{"formula": "elementary step MoCl3* + * → MoCl2* + Cl* on Mo(111)", "xc": "r²SCAN+rVV10//rev-vdW-DF2", "remark": "the same calculation in rev-vdW-DF2 missed its lab check", "forward barrier Ea,fwd, referenced to the adsorbed reactant [eV]": 0.28}
{"formula": "elementary step CH3C(O)2CHC(CH3)O* + * → CH3C(O)2CHC(CH2)O* + H* on Ru(10-15)", "xc": "rev-vdW-DF2", "remark": "this method missed its lab check", "forward barrier Ea,fwd, referenced to the adsorbed reactant [eV]": 0.20}
{"formula": "cyclo[CCHCH(O)CHCHCH]* + * → cyclo[CCCH(O)CHCHCH]* + H* over Rh(211)", "xc": "optB88-vdW//rev-vdW-DF2", "remark": "the same calculation in rev-vdW-DF2 missed its lab check", "forward barrier Ea,fwd, referenced to the adsorbed reactant [eV]": 0.33}